DFT results

| compound | space group | case | theory | remark | result |
|---|---|---|---|---|---|
| the reaction CH3CHCHC* → CH2CHCHC* + H* on Al/Ni-terminated NiAl(110) | - | - | rev-vdW-DF2 | this method missed its lab check | activation barrier from the adsorbed reactant 0.90 eV |
| aluminum nitride (AlN) | P6_3mc, No. 186 | Al vacancy at the threading screw (c-type) dislocation, b = [0001], line direction [0001], lowest-energy core found, one defect every 10.0 Å along the line | r2SCAN | this method missed its lab check in Si; the core shifts or is rebuilt, so it depends on the defects' spacing | binding energy to the dislocation (positive if they attract, Fermi level at mid-gap, charge +1 at the core and -2 in the bulk) 5.78 eV; binding energy to the dislocation (positive if they attract, charge +1) 9.38 eV; binding energy to the dislocation (positive if they attract, charge 0) 7.04 eV; binding energy to the dislocation (positive if they attract, charge -1) 6.58 eV; binding energy to the dislocation (positive if they attract, charge -2) 4.75 eV; binding energy to the dislocation (positive if they attract, charge -3) 3.95 eV |
| intermediate in the aqueous cleavage of the Ga-O bond of Ga(OH)2(H2O)-OSn(OH)3 (a cluster model of an oxide of In, Ga, Zn or Sn, such as IGZO or ITO) by F⁻ | - | 3 further explicit waters, etchant at 1 mol/L, a path on which the metal first binds the new group; at this point: with the bond whole and a new group other than water on the metal | ωB97M-V/SMD//B3LYP-D4 | - | Ga-O Wiberg bond order (bond to the leaving group) 0.47; intrinsic atomic orbital charge on the central Ga 1.34 e; intrinsic atomic orbital charge on the leaving O -0.84 e; Ga-F Wiberg bond order (new bond) 0.45 |
| vapor-phase conversion of Ni(PF3)3 into NiHCl(PF3)3 via HCl oxidative addition | - | - | transition-state theory with Eckart tunneling on PBE0-D3(BJ)//ωB97X-D3(BJ) | the same calculation in ωB97M-V missed its lab check on rates; may be far slower at low pressure | log10 of the rate constant in cm³ molecule⁻¹ s⁻¹ (100 °C, high-pressure limit) -14.1; log10 of the rate constant in cm³ molecule⁻¹ s⁻¹ (200 °C, high-pressure limit) -14.0; log10 of the rate constant in cm³ molecule⁻¹ s⁻¹ (300 °C, high-pressure limit) -13.9; log10 of the rate constant in cm³ molecule⁻¹ s⁻¹ (400 °C, high-pressure limit) -13.8 |
| o-Hf0.5Zr0.5O2(100) on a-SiO2 | - | Si atom (bonded to 4 O at 1.60 to 1.68 Å; 2.3 Å from the defect's centre; 2.9 Å into the amorphous SiO2 from the interface) at an O vacancy (charge +2; 4.6 Å into the amorphous SiO2 from the interface) in a stack | HSE06 ΔSCF | atoms' shifts narrowly missed their lab check; one small model of the interface; the alloy is an ordered stand-in; atoms move off their sites; the frozen core made Si's shifts 12% too large in test molecules | core-level Si 2p binding-energy shift (relative to the same atom without the defect) 0.53 eV |
| amorphous 1:4:1 indium-gallium-zinc oxide | - | Ga atom (neighbours O at 1.89, 1.89, 1.92, 2.01 and 2.02 Å; H at 2.14 Å; nearest metal Ga at 2.91 Å; 2.14 Å from the defect) at interstitial H (charge 0; as H on metal; nearest metals Zn at 2.0 Å, Ga at 2.1 Å, Ga at 2.6 Å, Ga at 2.9 Å and Ga at 3.2 Å) | LAK on r2SCAN geometries | a learned potential made the glass; the isotropic part lacks core polarization; this form is never the stable one in HSE06 | isotropic ⁶⁹Ga hyperfine coupling -95.0 MHz; principal ⁶⁹Ga hyperfine value (smallest in size) -89.0 MHz; principal ⁶⁹Ga hyperfine value (middle in size) -98.0 MHz; principal ⁶⁹Ga hyperfine value (largest in size) -99.0 MHz |
| β-Si3N4(0001) surface with 6.0 NH2 and 6.0 NH groups per nm² | - | surface N atom (bonded to H and Si, and to Si of the adsorbate; donating an H bond to N; level with the adsorbate-free surface's top heavy atom) beside the adsorbed product of the step N-SiHCl2* + NH3 → N-SiHCl(NH2)* + HCl (earlier: SiHCl3 binds at N-H and loses Cl as HCl), 0.67 nm⁻² coverage | r2SCAN ΔSCF on r2SCAN+rVV10 geometries | its lab check passed, but had no case like this; the product may have lower forms | core-level N 1s binding energy (from the vacuum level of the adsorbate-free surface, calibrated to one measured line) 401.54 eV; core-level N 1s binding-energy shift (relative to the substrate's own line) 1.12 eV; initial-state part of the N 1s shift (relative to the substrate's own line) 0.65 eV; final-state (screening) part of the N 1s shift (relative to the substrate's own line) 0.47 eV |
| SiH3SiHSiH3* → SiH3SiH* + SiH3* on Si-terminated NiSi2(111) | - | - | harmonic transition-state theory on RPBE//rev-vdW-DF2 | - | log10 of the forward rate constant in s⁻¹ (200 °C) 4.7; log10 of the forward rate constant in s⁻¹ (300 °C) 6.0; log10 of the forward rate constant in s⁻¹ (400 °C) 6.9; log10 of the backward rate constant in s⁻¹ (300 °C, per site at unit coverages) 4.2 |
| bare molybdenum(110) | - | bis(ethylcyclopentadienyl)ruthenium adsorbed on a full inhibitor layer of butanal (bound by butanal → C4H7O* + ½ H2; 5.9 per nm²), less one molecule per cell,, lateral cell area: 1.54 nm² | transition-state theory on r2SCAN+rVV10 | not checked against measurements; with estimated vibrations | Arrhenius activation energy of molecular desorption (250 °C) 0.59 eV; log10 of the prefactor of molecular desorption in s⁻¹ (250 °C) 18.2; log10 of the rate constant of molecular desorption in s⁻¹ (150 °C) 11.2; log10 of the rate constant of molecular desorption in s⁻¹ (250 °C) 12.6 |
| the gas-phase dissociative electron attachment e⁻ + InMe2(SiH3) → InMe(SiH3)⁻ + CH3 | - | - | B2GP-PLYP-D3(BJ)//ωB97X-D3(BJ) | not checked against measurements | thermochemical threshold energy at 0 K 1.00 eV |
| missing O atom with H added, near the boundary of amorphous SiO2 on amorphous InGaZnO4 | - | 6.4 Å into the a-InGaZnO4 from interface 1 | HSE06 | one site in one model; not checked against measurements | binding energy (positive if bound) relative to a free H atom (charge +1 before and after) 3.30 eV |
| amorphous 3:1:2 indium-gallium-zinc oxide | - | O atom (bonded to 2 In and 2 Zn; 3.14 Å from the defect) at an O vacancy holding one H (charge +1; as H on metal; the missing O was bonded to 1 In, 1 Ga and 2 Zn; nearest metals Zn at 2.0 Å, Zn at 2.0 Å, In at 2.5 Å, Ga at 2.9 Å and Ga at 3.2 Å) | r2SCAN | not checked against measurements; a learned potential made the glass; without the cell's charged background, about 0.2 eV higher per unit of positive charge; with the core hole its sign may differ | initial-state O 1s binding-energy shift (relative to its element's mean in the defect-free film) 0.15 eV; initial-state O 1s binding-energy shift (relative to the same atom without the defect) 0.07 eV |
| free pair of neutral vanadium and osmium atoms | - | lowest electronic state found, relative to the separated-atom limit | scalar-relativistic CCSD(T) | not checked against measurements; lacks spin-orbit coupling, which matters here | interaction energy (1 Å apart) 125.7 eV; interaction energy (1.1 Å apart) 72.34 eV; interaction energy (1.2 Å apart) 40.22 eV; interaction energy (1.3 Å apart) 20.70 eV; interaction energy (1.4 Å apart) 9.153 eV; interaction energy (1.5 Å apart) 2.597 eV |
| cubic cerium dioxide | - | Zn incorporated on the Ce sublattice (ZnCe) | r2SCAN with HSE06 band edges | such peaks were too low in GaN | emission peak if radiative (electron capture at charge +1) 1.58 eV |
| diamond cubic silicon | - | Si-vacancy-assisted migration of Si-site Ga, path: the lowest for long-range travel, charge -1 | HSE06 | - | migration barrier 1.34 eV |
| diamond-cubic germanium | Fd-3m, No. 227 | interstitial H adjacent to Sn at a substitutional site (H_i–Sn_Ge), net spin moment: 0 μB for charge +1, 1 μB for charge 0, metastable defect configuration for charge 0 | HSE06 | one charge is never the lowest (negative U); the pair isn't bound at some charges; depends on the cell's size; such values missed their lab check | relaxation energy (charge +1, from the geometry of charge 0) 0.02 eV; Huang Rhys factor (charge +1, from the geometry of charge 0) 1.4; effective phonon energy (charge +1, along the +1/0 configuration coordinate) 14 meV; effective phonon energy (charge 0, along the +1/0 configuration coordinate) 12 meV; emission width at 0 K (hole capture at charge 0) 0.05 eV |